DFT results

| Compound | Space group | Functional | Result |
|---|---|---|---|
| Rb₂KAsO₄ | I4̄2m, #121 | r2SCAN meta-GGA | average Bader charge of Rb 0.86 e; average Bader charge of K 0.87 e; average Bader charge of As 2.74 e; average Bader charge of O -1.33 e |
| SrLa₂B₁₈ | P4/mmm, #123 | r2SCAN meta-GGA | average Bader charge of Sr 1.51 e; average Bader charge of La 1.78 e; average Bader charge of B -0.28 e |
| Ba₂YTaO₆ | C2/m, #12 | r2SCAN meta-GGA | average Bader charge of Ba 1.58 e; average Bader charge of Y 2.21 e; average Bader charge of Ta 3.00 e; average Bader charge of O -1.40 e |
| LaNb3O9 | C2 | r2SCAN meta-GGA | average Bader charge of La 2.20 e; average Bader charge of Nb 2.91 e; average Bader charge of O -1.22 e |
| CePaN₂Se | I4mm, #107 | r2SCAN meta-GGA | average Bader charge of Ce 1.87 e; average Bader charge of Pa 2.45 e; average Bader charge of N -1.53 e; average Bader charge of Se -1.25 e |
| Ba₂Pd₆PtSb | C2/m, #12 | r2SCAN meta-GGA | average Bader charge of Ba 1.35 e; average Bader charge of Pd -0.38 e; average Bader charge of Pt -0.70 e; average Bader charge of Sb 0.31 e |
| GaV₂O₆ | P4₂nm, #102 | r2SCAN+U | average Bader charge of Ga 2.05 e; average Bader charge of V 2.33 e; average Bader charge of O -1.12 e |
| Ti₃Pt₂Zn | Pmma, #51 | r2SCAN meta-GGA | average Bader charge of Ti 1.31 e; average Bader charge of Pt -1.66 e; average Bader charge of Zn -0.59 e |
| Pb₂SbBr | R3̄m, #166 | r2SCAN+rVV10 | average Bader charge of Pb 0.71 e; average Bader charge of Sb -0.75 e; average Bader charge of Br -0.67 e |
| Y₄PTe₂S | P2/m, #10 | r2SCAN+rVV10 | average Bader charge of Y 1.70 e; average Bader charge of P -2.19 e; average Bader charge of Te -1.43 e; average Bader charge of S -1.76 e |
| Cs₄InBr₆ | P4/mnc, #128 | r2SCAN+rVV10 | average Bader charge of Cs 0.83 e; average Bader charge of In 1.06 e; average Bader charge of Br -0.73 e |
| YPdBC | P4/nmm, #129 | r2SCAN meta-GGA | average Bader charge of Y 1.92 e; average Bader charge of Pd -0.40 e; average Bader charge of B 0.82 e; average Bader charge of C -2.34 e |
| Zr4CuZn | I422 | r2SCAN meta-GGA | average Bader charge of Zr 0.65 e; average Bader charge of Cu -1.29 e; average Bader charge of Zn -1.17 e |
| Y₂CoAl₄Si₂ | I4/mmm, #139 | r2SCAN meta-GGA | average Bader charge of Y 1.53 e; average Bader charge of Co -4.47 e; average Bader charge of Al 1.54 e; average Bader charge of Si -2.37 e |
| Ba₂ScPd₄Sn₃ | P4̄m2, #115 | r2SCAN meta-GGA | average Bader charge of Ba 1.24 e; average Bader charge of Sc 1.48 e; average Bader charge of Pd -0.99 e; average Bader charge of Sn 0.00 e |
| Y₂AgAu₄Al₃ | P4̄m2, #115 | r2SCAN meta-GGA | average Bader charge of Y 1.81 e; average Bader charge of Ag -0.31 e; average Bader charge of Au -2.04 e; average Bader charge of Al 1.61 e |